Computed values

| Compound | Space group | System | Method | Remark | Result |
|---|---|---|---|---|---|
| In3Ga2P5 | R3m | -1.5% uniaxial strain along [11-20] | GFN1-xTB (tight binding) | - | strain energy 1.429 meV atom⁻¹; axial stress under uniaxial loading (tensile positive) -1.260 GPa |
| BaRhAgAs<sub>2</sub> | I-4m2 | biaxially strained by -1.5% in the (001) plane | SevenNet-l3i5 (machine-learned potential) | - | strain energy 1.632 meV atom⁻¹; average in-plane stress (σ<sub>xx</sub> + σ<sub>yy</sub>)/2 (tensile > 0) -0.811 GPa |
| TaP | I4<sub>1</sub>md | -4.5% axial strain in the [100] direction | r2SCAN meta-GGA | - | strain energy 29.61 meV atom⁻¹; axial stress under uniaxial loading (tensile positive) -13.85 GPa |
| In<sub>3</sub>Ga<sub>4</sub>As<sub>3</sub>Sb<sub>4</sub> | R3m | uniaxial [0001] strain of +3%, laterally clamped | DFT (PBE) | - | strain energy 7.443 meV atom⁻¹; axial stress under uniaxial loading (tensile positive) 2.598 GPa |
| xenotime YPO4 | I41/amd | +2.25% shear strain between [100] and [001] | DFT (PBEsol) | - | strain energy 1.384 meV atom⁻¹; tangential stress 1.649 GPa |
| HfZr<sub>2</sub>S<sub>5</sub>Se | P3m1 | +6.75% [1-100]/[11-20] shear strain | PET-OMat-S+D3(BJ) (machine-learned potential) | - | strain energy 16.12 meV atom⁻¹; tangential stress 3.528 GPa |
| GaAl<sub>2</sub>PAs<sub>2</sub> | P3m1 | biaxially strained by -1% in the (0001) plane | DFT (PBEsol) | - | strain energy 2.424 meV atom⁻¹; average in-plane stress (σ<sub>xx</sub> + σ<sub>yy</sub>)/2 (tensile > 0) -1.741 GPa |
| HfPtS4 | P2/m | -0.8% biaxial strain in the (001) plane | PBE0+D3(BJ) | doubtful: it includes the strain energy of another functional's geometry | strain energy -0.131 meV atom⁻¹ |
| WMoN<sub>2</sub> | P-6m2 | +2% (0001) biaxial strain, out-of-plane dimension fixed | PET-MAD-S 1.6 (machine-learned potential) | - | strain energy 16.62 meV atom⁻¹; average in-plane stress (σ<sub>xx</sub> + σ<sub>yy</sub>)/2 (tensile > 0) 12.59 GPa |
| Li<sub>2</sub>TaNbO<sub>6</sub> | R-3 | +2.4% (0001) biaxial strain, out-of-plane dimension fixed | MACE-MPA-0 (machine-learned potential) | - | strain energy 11.92 meV atom⁻¹; average in-plane stress (σ<sub>xx</sub> + σ<sub>yy</sub>)/2 (tensile > 0) 6.780 GPa |
| MgZn3O4 | Amm2 | -1.2% uniaxial strain along [010] | r²SCAN+D3(BJ) | - | strain energy 0.597 meV atom⁻¹; axial stress under uniaxial loading (tensile positive) -1.338 GPa |
| GaP | R-3m | +1.5% biaxial strain in the (0001) plane | DFT (PBE) | - | strain energy 5.062 meV atom⁻¹; average in-plane stress (σ<sub>xx</sub> + σ<sub>yy</sub>)/2 (tensile > 0) 2.418 GPa |
| CsK2 | P63/mmc | -3% biaxial strain in the (0001) plane | DFT-LDA | doubtful | strain energy 5.202 meV atom⁻¹ |
| In3Ga5Se6S2 | P3m1 | +2% biaxial strain in the (0001) plane | PET-OMAD-S+D3(BJ) (machine-learned potential) | - | strain energy 5.997 meV atom⁻¹; average in-plane stress (σ<sub>xx</sub> + σ<sub>yy</sub>)/2 (tensile > 0) 1.941 GPa |
| Bi<sub>2</sub>O<sub>2</sub>Se | I4/mmm | uniaxial [001] strain of -2.4%, laterally clamped | PBE+D3(BJ) | - | strain energy 4.749 meV atom⁻¹; axial stress under uniaxial loading (tensile positive) -3.218 GPa |
| In<sub>2</sub>Ga<sub>3</sub>As<sub>5</sub> | R3m | biaxially strained by +2% in the (0001) plane | DFT (PBE) | - | strain energy 7.191 meV atom⁻¹; average in-plane stress (σ<sub>xx</sub> + σ<sub>yy</sub>)/2 (tensile > 0) 2.189 GPa |